We ran PBEsol on r2SCAN+rVV10 geometries on a vacuum-separated HfO2 (001) slab containing 6 cation layers and constructed from the monoclinic structure (space group P21/c) (H2O adsorbed on both faces, 3 per 26 Å² on each) (remark: the same calculation in r2SCAN+rVV10 missed its lab check) and found that its surface energy per unit area (mean of both faces, relative to the crystal and free H2O at 0 K) is -0.6 J/m^2 and its ΔE per adsorbed H2O with respect to the clean film (negative when adsorption is favored) is -1.256 eV. We ran one-shot HSE06 on r2SCAN+rVV10 orbitals and geometries on a free-standing (001) film of 6 cation layers cut from polar orthorhombic (Pca21) ZrO2 (polar axis c, with 1 × (NH2⁻ added on the positive face and H⁺ added on the negative face) per 27 Å² cell) (remark: not checked against measurements) and found that its surface energy per unit area (mean of both faces, relative to the crystal and free NH3 at 0 K) is 1.3 J/m^2, its E_form from bulk monoclinic P21/c and free molecular NH3 at 0 K is 432.2 meV per cation and its total energy of the corresponding bulk phase relative to the bulk m-phase (P21/c) is 62.4 meV per cation. We ran r2SCAN on r2SCAN+rVV10 geometries on a free-standing (110) film of 6 cation layers cut from tetragonal (P42/nmc) Hf0.5Zr0.5O2 (indexed on a 3.6 × 3.6 × 5.2 Å cell, Hf and Zr in alternate planes, with 2 HCl taken up on each face per 26 Å² cell) (remark: not checked against measurements; it may have no barrier to the lower form; only metastable) and found that its surface energy per unit area (mean of both faces, relative to the crystal and free HCl at 0 K) is 0.0 J/m^2, its E_form from bulk monoclinic P21/c and free molecular HCl at 0 K is 115.1 meV per cation and its ΔE per adsorbed HCl with respect to the clean film (negative when adsorption is favored) is -1.568 eV.